## amorphous indium gallium zinc oxide with an atomic ratio of In:Ga:Zn = 2:1:2, Ga atom (bonded to 4 O at 1.83 to 1.97 Å), non-defective cell, melt-quench realization 3
HSE06 on r²SCAN geometries results
remark: such values missed their lab check; a learned potential made the glass
⁷¹Ga C_Q: 27.6 MHz

## cubic Cu (copper) (Fm-3m), substitutional W-S pair (both on Cu sites), pair at r = 5.02 Å, sites 5.05 Å apart in the undistorted lattice, 1 matrix atom neighbouring both, periodic cell of 108 sites
RPBE on rescaled r²SCAN geometries results
remark: the same calculation in r2SCAN missed its lab check on indium's pairs in Cu and Ag; the interaction reaches far, so further shells and periodic images may matter
binding energy of the complex (positive if association is favoured): 0.141 eV

## amorphous InGaZnO4 surface with an OH density of 6.9 nm⁻², reaction O-W(NtBu)2(NMe2)* + H2O → O-W(NtBu)2(OH)* + HNMe2 (co-reactant's ligand exchange; following O-H* + W(NtBu)2(NMe2)2 → O-W(NtBu)2(NMe2)* + HNMe2; the grafted W is bonded to one O and one OH of the surface), lateral cell area of 1.16 nm²
HSE06-D3(BJ)//r²SCAN+rVV10 results
remark: r2SCAN+rVV10 missed its lab check on barriers; a higher saddle may lie on the way; one patch of a glass that a learned potential made
transition-state energy relative to the adsorbed state: 1.34 eV
transition state energy with respect to the isolated reactants: 0.42 eV
reverse reaction barrier relative to the adsorbed product state: 0.69 eV

## beta-silicon nitride (P6_3/m), vacancy on the N sublattice, N site type: 3 × Si at mean 1.73 Å, spin polarization 1 μB at q = +2 and 0 μB at q = +1
HSE results
remark: one charge is never the lowest (negative U); such energies were too low in their lab check
vertical luminescence energy for conduction-band electron capture, initial defect charge +2: 4.08 eV
vertical photoionization energy for hole emission from charge state +2: 1.69 eV

## rock-salt TiN (Fm-3m), Cr on Ti's site
GGA-PBEsol results
remark: not checked against measurements
trace of the relaxation volume tensor: -1.9 Å3
local magnetic moment on the solute atom: 1.7 Bohr magnetons
defect-induced magnetic moment change ΔM: 1.5 Bohr magnetons
rate of change of formation energy with (001) in-plane biaxial tensile strain: 56 meV/%
formation energy change per unit tensile strain under [100] uniaxial stress: 23 meV/%

## the product complex of the gas-phase reaction HCl + Si(OH)3(Si(OH)3) → SiH(OH)3 + SiCl(OH)3, singlet; second reactant: a molecular model of an oxygen vacancy, which is an Si-Si bond; surface modeled: silica
ωB97M-V//ωB97X-D3(BJ) results
remark: not checked against measurements
enthalpy relative to the separated reactants at 298 K: -167.8 kJ mol⁻¹

## Si3Ge (space group P-4m2) with 12.5% of the Ge atoms replaced by B (1.5×10²¹ cm⁻³), ordered-alloy model without spin-orbit coupling, periodic arrangement of neutral dopant atoms, undoped bulk r2SCAN cell dimensions
r²SCAN results
remark: the same calculation in HSE06 missed its lab check
optical effective mass of the undoped host at the same hole concentration in the rigid-band approximation: 0.373 m_e
unscreened intraband plasma energy ħω_p of the dopant-free host with the Fermi level rigidly shifted to the same hole density: 2.36 eV

## gas-phase ion-pair formation e⁻ + ZrCl2(OMe)2 → ZrCl(OMe)2⁺ + Cl⁻ + e⁻
r²SCAN-D4//ωB97X-D3(BJ) results
remark: not checked against measurements
0 K thermochemical threshold energy: 7.97 eV

## GaN(10-10) with one NH2 adsorbed at each top-layer Ga site and one H at each top-layer N site, O atom (in ClMoO2; bonded to Mo) of the adsorbed product of the step N-H* + MoO2Cl2 → N-MoO2Cl* + HCl, adsorbate coverage of 1.01 per nm²
HSE06 ΔSCF on r²SCAN+rVV10 geometries results
remark: not checked against measurements; the product may have lower forms; less sure, as electrons probably drifted into a level that the hole pulls down
O 1s BE shift (reference: O attached to Mo in MoO2Cl2 vapor): -3.59 eV

## unfunctionalized Cu2O(111), ordered monolayer of the phosphonic acid C2H7O3P (R-PO(OH)2 → RPO3H* + H*, R = ethyl, H* on a surface anion)
r²SCAN+rVV10 on rev-vdW-DF2 geometries results
remark: this kind of calculation missed its lab check; a non-stoichiometric surface may be more stable; at one density or more, not every molecule is bonded to the surface; at one density or more, protons moved, so the layer isn't quite the equation's product; at one density or more, includes a rearrangement of the surface
grafting density that minimizes the energy per molecule (candidates 3.23 and 4.84): 3.23 molecules/nm²

## the reaction AlHF2* → AlHF* + F* on Ru(0001)
rev-vdW-DF2 results
d(Al–F) at the transition state for the bond being cleaved: 2.74 Å
ν_imag of the transition state (magnitude, slab frozen): 99 cm^-1
net atomic Bader charges summed over the adsorbate in the transition state: 0.05 e
E_ZPE(TS) − E_ZPE(IS): -0.03 eV

## (110) face of germanium capped with chlorine atoms, reaction GeH4(g) + Cl* → H* + GeH3Cl(g) (exchange with a surface group; the two bonds swap partners) at a surface Ge atom, lateral cell area of 1.36 nm²
HSE06-D3(BJ)//r²SCAN+rVV10 results
remark: not checked against measurements; includes a rearrangement after desorption; includes the strain of a crowded layer
product desorption energy: -1.15 eV

## Langmuir–Hinshelwood step H* + TiCl2* → TiCl* + HCl* over silicon-terminated C49-TiSi2(021) (a < c < b cell)
r²SCAN+rVV10//rev-vdW-DF2 results
remark: the same calculation in rev-vdW-DF2 missed its lab check; only an estimate, as no saddle converged
activation barrier from reactants adsorbed at infinite separation: 1.57 eV

## gas-phase reaction Ti(NEtMe)(OMe)3 → Ti(NEtMe)(OMe)2 + OMe
ωB97M(2)//PBE0-D3(BJ) results
remark: not checked against measurements
BDE_298: 400.0 kJ mol⁻¹

## the gas-phase oxidative addition Rh(C2H4)Cp + SiH2Cl2 → Rh(SiH2Cl)(C2H4)CpCl
ωB97M-V//ωB97X-D3(BJ) results
remark: this method missed its lab check on transition metals' reaction enthalpies
enthalpy of reaction at 298 K: -125.7 kJ mol⁻¹
ΔG_rxn (100 °C, 1 bar): -58.6 kJ mol⁻¹
ΔG_rxn (200 °C, 1 bar): -40.2 kJ mol⁻¹
ΔG_rxn (300 °C, 1 bar): -21.9 kJ mol⁻¹
ΔG_rxn (400 °C, 1 bar): -3.7 kJ mol⁻¹

## coherently strained Ru on Ni(110)
r²SCAN+rVV10 results
remark: this method missed its lab check on wetting
ΔE per atom for adding monolayer 1 from unstrained bulk metal (< 0 for wetting): 0.69 eV
film growth energy per atom for monolayer 2, referenced to the relaxed bulk metal: 0.55 eV
film growth energy per atom for monolayer 3, referenced to the relaxed bulk metal: 0.73 eV
Δγ for the first monolayer, bulk-metal reference: 1.30 J m-2
binding energy per atom of the first monolayer relative to free atoms (positive = bound): 5.98 eV
overlayer-to-subsurface energy difference per atom, E_sub − E_surf, for the first ML capped by one substrate layer: -0.21 eV